DFT results

compound & case & functional & spin magnetic moment within the atom-centered spheres of the MoO$_2$ at 9.85 fs into the trajectory [μB] & spin magnetic moment within the atom-centered spheres of the MoO$_2$ at 23.33 fs into the trajectory [μB] & spin magnetic moment within the atom-centered spheres of the MoO$_2$ at 38.95 fs into the trajectory [μB] & spin magnetic moment within the atom-centered spheres of the MoO$_2$ at 54.53 fs into the trajectory [μB] & spin magnetic moment within the atom-centered spheres of the MoO$_2$ at 75.9 fs into the trajectory [μB] & spin magnetic moment within the atom-centered spheres of the MoO$_2$ at 96.1 fs into the trajectory [μB] \\
\hline
single layer of MoS$_2$, modified by S→O substitution at 2.9 per nm² & recoil ejection of MoO2 from the surface, kick along the outward normal to the group MoO2 as a whole with ligands that it shared with its neighbours, which has 4 Mo-S and 4 O-Mo bonds to the surface and whose Mo lies 1.66 Å below the highest atom, 1.40 nm² cell at 0 K, one trajectory after a recoil of 19.18 eV & r2SCAN molecular dynamics & 0.00 & 0.00 & 0.38 & 1.83 & 1.58 & 1.12 \\